[r2SCAN+rVV10] alpha-cristobalite SiO₂ (101) surface carrying 4.9 × 10¹⁴ single silanols/cm², band of the O-H stretch of weakly hydrogen-bonded OH bonded to Si (the lower in wavenumber of 2 such; one mode per cell) at the reacting site after the step O-SiMe3* + [AlMe2(OiPr)]2 → O-Al2Me3(OiPr)2* + SiMe4 (earlier: SiMe3(NMe2) binds at O-H and loses NMe2 as HNMe2), slab model with a cell area of 1.6 nm² (remark: such values missed their lab check in r2SCAN+rVV10; the product may have lower forms): harmonic frequency = 3712 cm^-1, harmonic frequency with H replaced by D = 2703 cm^-1